When an O atom (in a molecule with no bond to the surface; bonded to C and Si; accepting an H bond from O) of intact adsorbed (3-aminopropyl)triethoxysilane on α-cristobalite SiO2(101) surface with 4.9 single silanol groups per nm² (coverage 0.61 × 10¹⁴ cm⁻²) is calculated with PBEsol ΔSCF on r2SCAN+rVV10 geometries (remark: its lab check passed, but had no case like this), the O 1s core-electron binding energy (CEBE) from the adsorbate-free substrate's vacuum level on a scale anchored to one measured line is 537.88 eV and the O 1s binding energy shift relative to the substrate peak is -0.06 eV. When a surface O atom (bonded to 2 Hf, and to C of the adsorbate; level with the adsorbate-free surface's top heavy atom) beside intact adsorbed hexafluoroacetylacetone (enol) on clean m-HfO2(-111) (coverage 0.76 × 10¹⁴ cm⁻²) is calculated with PBEsol ΔSCF on r2SCAN+rVV10 geometries (remark: its lab check passed, but had no case like this; at best metastable, as a reacted form is lower), the O 1s core-electron binding energy (CEBE) from the adsorbate-free substrate's vacuum level on a scale anchored to one measured line is 537.20 eV and the O 1s binding energy shift relative to the substrate peak is 1.55 eV. When an O atom (bonded to C and Ti, and to Al of the surface) of intact adsorbed Ti(OMe)4 on a-Al2O3 functionalized with OH at 7.2 groups/nm² (coverage 0.90 × 10¹⁴ cm⁻²) is calculated with HSE06 ΔSCF on r2SCAN+rVV10 geometries (remark: its lab check passed, but had no case like this; one small patch, and a learned potential made the glass; the surface is metastable, as it has a lower form), the O 1s core-electron binding energy (CEBE) from the adsorbate-free substrate's vacuum level on a scale anchored to one measured line is 537.64 eV and the O 1s binding energy shift relative to the substrate peak is 1.65 eV.